Computed values

Formula & System & Theory & Remark & Shortest bond from adsorbate Xe to surface Si [Å] & Shortest bond from adsorbate F to surface Si [Å] \\
\hline
XeF₂ on bare beta-Si₃N₄(0001) & coverage 0.67 per nm², reacted: split into Xe (on Si) and 2 × F (on Si), 2 Xe-F bonds opened & r2SCAN+rVV10 & the surface is metastable, as it has a lower form & 2.86 & 1.57 \\